Simulation summary

1. CaMg2GaN3 (Imm2): DFT-r2SCAN energy of formation -0.86 eV/atom
2. Li2Mg2In (R-3m): DFT-r2SCAN energy of formation -0.21 eV/atom
3. CuZrS2 (P3m1): DFT-r2SCAN energy of formation -1.19 eV/atom
4. VO(OH)2 (Amm2): r2SCAN+rVV10 energy of formation -1.86 eV/atom
5. Mg2IrSn2 (I41/amd): DFT-r2SCAN energy of formation -0.38 eV/atom
6. BiGa2Te2 (P-3m1): r2SCAN+D4 energy of formation -0.31 eV/atom
7. Pd4PtAlI2 (I4/mmm): r2SCAN+rVV10 energy of formation -0.44 eV/atom
8. NaTl(IO3)2 (R3): r2SCANh energy of formation -0.70 eV/atom
9. NaAgF4 (C2/m): DFT-r2SCAN energy of formation -1.87 eV/atom
10. Y3CuO6 (P-1): r2SCAN+rVV10 energy of formation -3.13 eV/atom
11. BaPdIn (P213): DFT-r2SCAN energy of formation -0.67 eV/atom
12. Ni2Po2F (R-3m): DFT-r2SCAN energy of formation -0.52 eV/atom
13. AgReO4 (P42/m): DFT-r2SCAN energy of formation -1.32 eV/atom; vs lab value: AgReO4 (I41/a): formation enthalpy -176 kcal/mol (298 K)
14. Na2Mg(PO4)F (Pbcn): DFT-r2SCAN energy of formation -2.79 eV/atom
15. Ca3Sc(BO3)3 (Ama2): DFT-r2SCAN energy of formation -3.11 eV/atom
16. Na2Mg2Br3Cl3 (R3): DFT-r2SCAN energy of formation -1.90 eV/atom
17. Mg2IrH4 (I4/mmm): DFT-r2SCAN energy of formation -0.43 eV/atom
18. LiMgPS4 (I-4): DFT-r2SCAN energy of formation -0.98 eV/atom
19. Ca2In5Si (P4/mmm): DFT-r2SCAN energy of formation -0.29 eV/atom
20. Ba2ZrS4 (Cmce): DFT-r2SCAN energy of formation -2.23 eV/atom
21. LiBiTe2 (P-3m1): rev-vdW-DF2 energy of formation -0.52 eV/atom
22. SrLaO2Br (Cmcm): DFT-HSE06 energy of formation -3.02 eV/atom
23. zincblende AgI: r2SCAN+D4 energy of formation -0.28 eV/atom; vs lab value: formation enthalpy -14.91 kcal/mol (zinc blende (γ))
24. AgIn3As2Se2 (P-4m2): r2SCAN+rVV10 energy of formation -0.42 eV/atom
25. (NH4)3Ga2(PO4)3 (C2/c): DFT-r2SCAN energy of formation -1.47 eV/atom
26. AgInGeSe4 (I-4): r2SCAN+rVV10 energy of formation -0.43 eV/atom
27. Th2AsON (P3m1): DFT-HSE06 energy of formation -2.43 eV/atom
28. TlInBr2 (Pmmn): optB86b-vdW energy of formation -0.77 eV/atom
29. Sr2NI (R-3m): r2SCAN+rVV10 energy of formation -1.35 eV/atom
30. NaAlI4 (Pmn21): r2SCAN+rVV10 energy of formation -0.99 eV/atom
31. Pb3Zr2N2S2 (P-3m1): DFT-PBEsol energy of formation -0.92 eV/atom
32. YRu2B2C (I4/mmm): DFT-PBE energy of formation -0.31 eV/atom